{"compound": "Co2PdPt3", "space_group": "P-3m1", "method": "r2SCAN + SOC", "magneto-crystalline anisotropy energy density K_MCA [MJ/m³]": 8.07, "anisotropy energy E_ani [meV per magnetic atom]": 2.1}